Calculated properties

Ag2 Ba1 Sn2 in I4/mmm, under biaxial strain of +1.5% in the (100) plane; DFT (r2SCAN) (remark: without LO-TO splitting); highest optical phonon frequency at Γ 140 cm^-1
YSi2NbO8 in I-4m2; DFT-PBEsol (remark: doubtful); electron band mass 2.12 m_e
Al2 Ga1 In1 N4 in I-42m, under biaxial strain of +2.4% in the (001) plane; DFT (r2SCAN); average volume per atom 12.0 Å^3/atom
NiCu2Pt in P4/mmm; optB86b-vdW; average volume per atom 12.4 Å^3/atom
Ta3Cr in P4/mmm; SevenNet-l3i5 (machine-learned potential); formation energy from the elements 0.03 eV/atom
AgSnCl3 in P1; WC; average volume per atom 30.2 Å^3/atom
cubic TiAl<sub>3</sub>, +0.5% strain applied along the [110] axis; DFT (LDA); lowest zone-center optical phonon frequency (negative if imaginary) 264.4 cm^-1
H5 In1 K2 in P4/mmm; N12; electron band mass 0.43 m_e
ScInGaAl in Pmmm; DFT (r2SCAN); a-axis length 4.172 Å; unit-cell parameter b 4.212 Å; length of lattice vector c 4.283 Å; theoretical density 5.659 g/cm³; ⟨d<sub>NN</sub>⟩ 2.964 Å
Sb1 Zn2 Zr1 in I-4m2; DFT-PBEsol (remark: without LO-TO splitting); highest optical phonon frequency at Γ 205 cm^-1
ZrCu2In in Fm-3m, at 8 GPa; PET-OMAD-S (machine-learned potential); bulk elastic modulus 157 GPa
C3 Hf2 Mo1 in P3m1; DFT (r2SCAN); theoretical density 9.203 g/cm³; ⟨d<sub>NN</sub>⟩ 2.061 Å; a-axis length 3.458 Å; length of lattice vector c 8.522 Å; average Hf-site bond length (4 nearest neighbors) 2.166 Å